| Formula | Symmetry | measured | Theory | Formation enthalpy [eV/atom] |
|---|---|---|---|---|
| Mo10Nb4P7S14 | P6_3 | - | r²SCAN+rVV10 | -0.96 |
| HMg14N28W14 | P-6 | - | r²SCAN | -1.00 |
| Cu3Bi2S2 | I213 | - | r²SCAN+rVV10 | 0.03 |
| copper(II) chloride | Pnnm | CuCl2 (C2/m): formation enthalpy -220.1 kJ/mol (298 K) | HSE06+D3 | -0.72 |
| As2C2Zr3 | R-3m | - | PBEsol | -0.78 |
| Al35N36H3 | P3m1 | - | r²SCAN | -1.55 |
| alpha-aluminum oxyhydroxide | - | formation enthalpy -2000 kJ/mol for Al2O3(H2O) (diaspore, 298 K) | r²SCAN+rVV10 | -2.55 |
| RbY20Ge18Te2 | Cmmm | - | r²SCAN | -1.01 |
| rhodium gold germanide (RhAuGe2) | P-3m1 | - | r²SCAN | -0.18 |
| RhSn10Ge4SbO32 | Fmm2 | - | HSE06 | -1.59 |
| Br4LiMg4Rb3Te4 | P-43m | - | r²SCAN+rVV10 | -1.42 |
| ordered GeTe0.2Se0.8 | C2/m | - | HSEsol | -0.14 |
| barium tin sulfide (BaSnS2) | R-3 | - | HSE06 | -1.35 |
| alpha-strontium germanate | - | - | r²SCAN | -2.52 |
| cadmium beryllium oxide (Cd2BeO3) | Cmc2_1 | - | r²SCAN | -1.75 |
| Pb6Zr15N10 | P-3m1 | - | r²SCAN | -1.32 |